Calculated properties

Task: estimate the LDA result for Mn_Al substitution at the Σ5 (210)[001] STGB in Cu3Au-type Al₃Sc (2.68 solute atoms per nm²).
Answer: Mn impurity moment 2.27 μB

Q: What does r²SCAN give for an O atom (bonded to 1 Ga and 3 Zn; to 1 Ga and 2 Zn without the defect; 3.09 Å from the defect) at interstitial H (charge -1; as H on metal; nearest metals Zn at 1.6 Å, Ga at 1.7 Å, Zn at 3.0 Å, Zn at 3.2 Å and Ga at 3.3 Å) in InGaZnO₄ (amorphous) (remark: not checked against measurements; a learned potential made the glass; usually not the lowest form at this charge; without the cell's charged background, about 0.2 eV higher per unit of positive charge; with the core hole its sign may differ)?
A: The initial-state chemical shift of the O 1s binding energy from its mean in the defect-free film is 0.29 eV and the initial-state ΔBE(O 1s) vs. the same atom without the defect is -0.09 eV.